Compound	Space group	Theory	Atomic volume [Å³/atom]
Ag1 Cu3 Pt2	P4/mmm	r²SCAN	13.7
SrMgO2	P4/nmm	AM05	13.7
Cu1 Ir1 Pt2	Pmmm	HSE	14.1
Ti2SnAsTe2	P-4m2	r2SCAN+D3(BJ)	20.8